Calculated properties

## bixbyite indium oxide, fluorine on the oxygen site neighboring a fluorine interstitial
PBE0 results
transition level above valence band (+1/0): 0.69 eV

## lutetium tungsten oxide (Lu6WO12) in R-3, fluorine on the oxygen site, 18f lattice site located at 0.03, 0.22, 0.4
r2SCAN with HSE06 band edges results
unpaired electrons (charge +1): 0.00
unpaired electrons (charge 0): 1

## wurtzite zinc oxide, Ti_i migration, 4+ charge state
CCSD(T) embedded in RPA+ results
remark: In r2SCAN a form with the displaced host atom further from the guest, or the host further rearranged, lies up to 0.5 eV below the lowest compact form; this method missed its lab check
migration barrier (within the (0 0 1) plane): 1.48 eV

## B1 tantalum carbide, dilute limit of Ir doping
r2SCAN results
remark: it replaces Ta
heat of solution at saturation: 3.75 eV
change of volume: -0.9 Å³ per solute atom

## SrFe3(P2O7)2 in P21/c, (100) surface, ending in O (out of PO) over half a plane of Sr, P (out of PO) and O, from the bulk band edges
r2SCAN+U results
ionization energy: 5.7 eV

## indium gallium fluoride (In2GaF5) in C2/c, tin on the indium site, in the growth limit that most favours this defect
r2SCAN+rVV10 with HSE06 band edges results
remark: further charges may be stable
formation energy with Fermi level at valence band top (charge +1): -0.79 eV
formation energy with Fermi level at valence band top (charge 0): 1.22 eV

## CaAl2Se2S2 in Cccm, (113) surface plane, CaAl2-terminated, with S beneath
r2SCAN results
outer atoms move out from slab middle (Al): -0.67 Å
outer atoms move out from slab middle (Ca): -0.54 Å

## Sb8Te9 in R-3m, neutral tellurium vacancy, Te-rich chemical potential, lattice site 6c, frac. coords. [0, 0, 0.06]
r2SCAN+rVV10 results
unrelaxed formation energy: 1.69 eV
change of net moment: 0.0 μB